MS-PBEl predicts that MnFePtNi in Imm2 has a magnetization M of 0.0 μB per atom. DFT-r2SCAN predicts that Ag2CrGaO4 in C2/m has a magnetization M of 0.0 μB per atom.